Simulation summary

We ran DFT (LDA) on the (110) surface of Ni2CuAl3 (P4/mmm) (8.2 Å film) (remark: doubtful) and found that its density of states within about 0.2 eV of the Fermi level is 0.381 states/eV per atom.
We ran DFT (PBEsol) on the (10-11) CaPt$_6$B$_2$ surface (P6/mmm, no. 191) (7.2 Å film) and found that its density of states within about 0.2 eV of the Fermi level is 0.631 states/eV per atom.
When the (100) Ba$_2$Au$_2$Sn surface (Immm, no. 71) (9.5 Å film) is calculated with DFT (r2SCAN) (remark: doubtful), the density of states within about 0.2 eV of the Fermi level is 0.487 states/eV per atom.
We ran BEEF-vdW on the (110) ordered CuS$_{0.5}$Te$_{0.5}$ surface (I-42d, no. 122) (3.9 Å film) and found that its density of states within about 0.2 eV of the Fermi level is 1.143 states/eV per atom.
We ran hybrid DFT (HSE06) on the (010) Ti$_2$Ru surface (Cmcm, no. 63) (13.2 Å film) and found that its density of states within about 0.2 eV of the Fermi level is 0.789 states/eV per atom.
When the (100) Sr$_2$Pd$_4$As$_3$ surface (I-4m2, no. 119) (4.3 Å film) is calculated with hybrid DFT (HSE06) (remark: doubtful), the density of states within about 0.2 eV of the Fermi level is 0.544 states/eV per atom.
When BaCu$_2$Ga$_5$ (Immm, no. 71) is calculated with hybrid DFT (HSE06), the density of states within about 0.2 eV of the Fermi level is 0.280 states/eV per atom.
When the (11-20) surface of TiTa2Ru4Al (R-3m) (10.9 Å film) is calculated with hybrid DFT (HSE06), the density of states within about 0.2 eV of the Fermi level is 0.357 states/eV per atom.